DFT results

[DFT-PBE] CsRbI2 in R-3m, (11-20) surface, 5.4 Å film: electron affinity = 1.70 eV
[DFT-PBE] SnGeSi in Cm, (010) surface, 6.3 Å film, hydrogen-capped: electron affinity = 3.46 eV
[HSE06@PBE] (110)-oriented zinc blende MgSe surface in F-43m, 10.5 Å slab: electron affinity = 3.19 eV
[r²SCAN+D3(BJ)] BiBr3 in C2/m, two-dimensional (2D) nanosheet, 1 ML: electron affinity = 4.09 eV
[DFT (r2SCAN)] (11-20)-oriented HfIn2MgO6 surface in P-3m1, 3.5 Å slab: electron affinity = 3.81 eV
[r²SCAN+D3(BJ)] InTe in R3m, two-dimensional (2D) nanosheet, 1 ML: electron affinity = 3.76 eV
[DFT-PBEsol] (11-20)-oriented AlIn4As2Sb3 surface in R3m, 9.0 Å slab: electron affinity = 4.05 eV
[r²SCAN+rVV10] Ga2AlN3 in Fmm2, two-dimensional (2D) nanosheet, 1 ML: electron affinity = 2.49 eV
[HSE06@PBE] (110)-oriented B1 RbH surface, 16.8 Å slab: electron affinity = 0.77 eV
[rev-vdW-DF2] (001)-oriented tetragonal MgH2 surface, 15.0 Å slab: electron affinity = 2.19 eV
[DFT (r2SCAN)] HgP4 in P21/c, (010) surface, 10.4 Å film: electron affinity = 4.43 eV
[DFT (r2SCAN)] (110)-oriented zinc blende AlN surface, 4.6 Å slab: electron affinity = 3.22 eV [experimental value: AlN (P63mc): electron affinity 1.9 eV]
[HSE06@PBE] (11-20)-oriented ferroelectric TaLiO3 surface, 10.3 Å slab: electron affinity = 2.70 eV
[DFT (r2SCAN)] BGaAlP3 in Imm2, (010) surface, 3.6 Å film: electron affinity = 3.86 eV
[revPBE] (110)-oriented zinc blende BP surface, 14.4 Å slab: electron affinity = 5.03 eV
[DFT-PBE] (11-20)-oriented GaIn2AsSb2 surface in P3m1, 4.4 Å slab: electron affinity = 3.71 eV